Computed values

With LDA, we obtain for Cd6S2Te3Se (space group P1) (at the lattice parameters of Hg6S2Te3Se) a calculated smallest direct gap of 0.552 eV.

With PBEsol, we obtain for Rb3Cs3H3Br2Cl (space group Cm) an E_f of -1.04 eV atom⁻¹.

Calculations on ordered AlP0.2As0.2Sb0.6 (space group Imm2) (at a pressure of 3 GPa) with r2SCAN+D3(BJ) (remark: without LO-TO splitting) yield a highest-frequency Γ mode without LO–TO splitting of 415 cm⁻¹.

Calculations on HfWNbC3 (space group P3m1) with HSE06 yield an E_f of 0.03 eV atom⁻¹.

Calculations on MgScCu4 (space group F-43m) with r2SCAN-L yield a near-Fermi-level density of states (DOS, window half-width ≈ 0.4 eV) of 0.503 states/eV per atom.

With HSE06, we obtain for GaAg2LuS4 (space group I-4) (remark: without LO-TO splitting) a highest-frequency Γ mode without LO–TO splitting of 352 cm⁻¹.

Calculations on Zn2Mg6N (space group Fm-3m) with PET-OMat-S (machine-learned potential) yield a cell volume per atom of 17.8 Å^3/atom.

Calculations on GaB3As3Sb (space group P3m1) with HSE06 yield a calculated smallest direct gap of 0.972 eV and a reciprocal of the direction-averaged inverse hole effective mass of 0.246 m₀.